At the r2SCAN meta-GGA level, Ru at an Al site of the [001] Σ5 (310) symmetric tilt grain boundary in θ-CuAl$_{2}$ (area per solute atom of 0.91 nm²) (remark: not checked against measurements) shows a segregation energy from a substitutional site in bulk CuAl2 (negative if bound) (most stable site) of -0.72 eV.

According to r2SCAN meta-GGA, Cu substituting for Al at the coincidence interface of Al-terminated θ-CuAl2(001) with O-terminated α-quartz SiO2(0001) (substituting on the most open Al site, one antisite atom per 1.08 nm², matched at 3:5 surface cells, rotated by 15°, SiO2 strained by 3.5% and -0.4%) (remark: not checked against measurements; an idealized interface, with no sites tried inside the SiO2; the partner has distorted; a lower structure may exist) has a segregation energy from a substitutional site in bulk CuAl2 (negative if bound) of 0.10 eV.

At the r2SCAN meta-GGA level, Cu substituting for Al at the metastable form of the coincidence interface of Al-terminated θ-CuAl2(001) with N-terminated WC-type TaN(0001) (one antisite atom per 1.08 nm², matched at 3:15 surface cells, rotated by 15°, TaN strained by 0.1% and -3.7%) (remark: not checked against measurements; an idealized interface, with no sites tried inside the TaN; the clean interface may be only metastable; a lower structure may exist) shows a segregation energy from a substitutional site in bulk CuAl2 (negative if bound) (most stable site) of -0.82 eV.